β-MnSe | r2SCAN | bulk elastic modulus 52 GPa
monoclinic V5Mo7 [No. 12] | r2SCAN | bulk elastic modulus 242 GPa
ScHfNi2 [Amm2] | r2SCAN | bulk elastic modulus 130 GPa
SrMgGa4 [P6/mmm] | r2SCAN | bulk elastic modulus 50 GPa
monoclinic Ba2SrYO4 [No. 10] | r2SCAN | bulk elastic modulus 98 GPa
orthorhombic HfMnFe [No. 74] | r2SCAN | bulk elastic modulus 129 GPa
rhombohedral PtSc6O12 [No. 148] | r2SCAN | bulk elastic modulus 170 GPa
tetragonal HfRhPtAu [No. 119] | r2SCAN | bulk elastic modulus 216 GPa
6H-A Ba3NiSb2O9 | r2SCAN+U | bulk elastic modulus 116 GPa
cubic ScAgAuAl [No. 216] | r2SCAN | bulk elastic modulus 118 GPa
La4BiSe3 [I4/mmm] | r2SCAN+rVV10 | bulk elastic modulus 68 GPa
orthorhombic La3PdAg3 [No. 44] | r2SCAN | bulk elastic modulus 53 GPa
trigonal CoAu3Al6 [No. 156] | r2SCAN | bulk elastic modulus 129 GPa
orthorhombic CaPtAl4 [No. 63] | r2SCAN | bulk elastic modulus 85 GPa
BaRu2Ga2B [P4/mmm] | r2SCAN | bulk elastic modulus 91 GPa
Cr5B3 [I4/mcm] | r2SCAN | bulk elastic modulus 311 GPa